DFT results

Crystal  Symmetry  Case  Method  κ_ph [W m-1 K-1]  Lattice thermal conductivity without isotope scattering [W m-1 K-1]  Polycrystalline lattice thermal conductivity (100 nm grain size) [W m-1 K-1]  Phonon thermal diffusivity [mm²/s]  Isochoric heat capacity per unit volume [MJ/(m³ K)]  Heat-capacity-weighted anharmonic phonon linewidth as a percentage of frequency
HoHO  F-43m  at 300 K  r2SCAN  36  36  17  17  2.13  0.91